Calculated properties

[BEEF-vdW] Rh₂Eu in Fd3̄m, -2.4% biaxial strain in the (001) plane: D(E) averaged from about 0.2 eV below to about 0.2 eV above EF = 2.628 states/eV per atom, spin polarisation of the electronic states near the Fermi level = 75.09 %, highest spin magnetic moment among all atomic sites = 6.506 Bohr magnetons, elastic strain energy = 11.74 meV atom⁻¹, average in-plane stress (tensile positive) = -4.129 GPa
[MACE-MPA-0 (machine-learned potential)] Al₄AuNi₇ in Pm: wavenumber of the lowest-lying optical phonon at the Brillouin zone centre (negative if imaginary) = 68.96 cm-1
[hybrid DFT (HSE06)] MgGaF5 in C2/c: minimum first-shell distance around F = 1.825 angstrom, first-shell F bond distance (max.) = 2.064 angstrom
[DFT (LDA)] RuW₂ in I4/mmm: reflectivity at 589 nm = 61.26 %, optical constant n at 589 nm = 2.726, extinction coefficient at 589 nm = 3.777, optical constant n at 193 nm = 1.324, extinction coefficient at 193 nm = 3.265
[SCAN0] ZrPbO₃ in P2₁/m, +2.4% uniaxial strain along [010]: calculated VBM–CBM gap = 4.85 eV
[PET-OMat-S (machine-learned potential)] SnAu₂Ga₅Sb in Imm2: atomic volume = 23.0 Å³ per atom
[PET-MAD-S 1.6+D3(BJ) (machine-learned potential)] TaLaN₂O in Fmmm, -1.5% biaxial strain in the (001) plane: elastic strain energy = 7.116 meV atom⁻¹, average in-plane stress (tensile positive) = -6.056 GPa
[hybrid DFT (HSE06)] BaSbAs2 in C2/m, at 1 GPa: calculated VBM–CBM gap = 0.00 eV